crystal & symmetry & system & functional & remark & result \\
\hline
ordered MoS0.5Se1.5 & P-6m2, hexagonal & -1% biaxial strain parallel to (0001) & PBE+D3(BJ) & - & volume 18.8 Å³/atom \\
SrNi2As2 & I4/mmm & +3% biaxial strain in the (001) plane & PET-MAD-S 1.6 (machine-learned potential) & - & energy relative to the unstrained cell 11.62 meV/atom; mean in-plane stress, positive in tension 3.289 GPa \\
Mg3CTe & Pm-3m, cubic & +2.4% biaxial strain parallel to (001) & HSE06@PBE & - & calculated band gap 1.28 eV \\
ordered Sn0.5Si0.5O2 & C2, monoclinic & +1.5% axial strain in the [010] direction & DFT-PBEsol & - & lattice constant a 5.231 Å; lattice constant b 9.450 Å; lattice constant c 8.843 Å; density 3.203 g/cm³; mean distance to the nearest neighbour 1.700 Å; shortest distance from Sn to its first shell of neighbours 1.917 Å \\
NiNaKF4 & I4mm, tetragonal & - & PET-OMat-S+D3(BJ) (machine-learned potential) & - & lowest optical phonon at the zone centre (negative if imaginary) -58.63 cm⁻¹ \\
In2Ba3O3Se3 & Imm2, orthorhombic & - & LAK & doubtful: it includes the strain energy of another functional's geometry & energy of formation -1.84 eV/atom \\
In2GeSiO7 & Cm, monoclinic & - & DFT (r2SCAN) & - & hole mass (harmonic mean over directions) 1.905 m_e \\
β-tridymite SiO2 & P63/mmc & +2.4% uniaxial strain along [11-20], other dimensions held & DFT (r2SCAN) & - & energy relative to the unstrained cell 6.706 meV/atom; uniaxial stress, positive in tension 5.642 GPa \\